Task: estimate the r²SCAN result for NbCa3O6(11-20) (No. 148) (remark: perhaps lowered by a distortion).
Answer: surface energy σ 0.6 J/m²

Q: What does r²SCAN give for Ti8O13(40-3) (No. 12)?
A: The surface energy σ is 1.1 J/m².

Task: estimate the r²SCAN result for PrAsTe(111) (No. 62).
Answer: surface energy σ 0.7 J/m²

Task: estimate the r²SCAN result for MgZr3O (Cmcm).
Answer: ΔHf -1.1 eV atom⁻¹